crystal  symmetry  functional  remark  result
Ag2ZnGeSe4  I-4  MS2  -  cell volume per atom 24.6 Å³/atom
Nb10ReNi  I4/mmm  r2SCAN meta-GGA  -  mass density 9.485 g/cc; ⟨dNN⟩ 2.793 Å; unit-cell parameter a 4.590 Å; cell parameter along the c axis 19.51 Å; average nearest-neighbor distance at the 8-coordinate Ni site 2.758 Å
Rh8CoNi  P2/m  r2SCAN meta-GGA  doubtful  E_form 0.02 eV/atom
KOsF6  R-3  vdW-DF-cx  -  softest optical mode frequency at q = 0 (negative if unstable) 75.76 cm^-1